DFT results

At the HSE06 + a hydrogenic model with r2SCAN's band mass level, interstitial K in rhombohedral Bi2Te3 (R-3m) (remark: a lower state may be missing; spin-orbit coupling matters here, and is left out; this method missed its lab check) shows a transition level above valence band (+1/0) of 0.86 eV and a transition level below conduction band (+1/0) of 0.00 eV.

According to HISS, a Si atom occupying an Al lattice site adjacent to a N monovacancy in wurtzite aluminum nitride (#186) (net spin 1 μB at charge +3 and 0 μB at charge +2, in a metastable form at charge +3) (remark: one charge is never the lowest (negative U); the pair isn't bound at some charges; this method missed its lab check) has a transition level above valence band (+3/+2) of 0.96 eV and a transition level below conduction band (+3/+2) of 5.65 eV.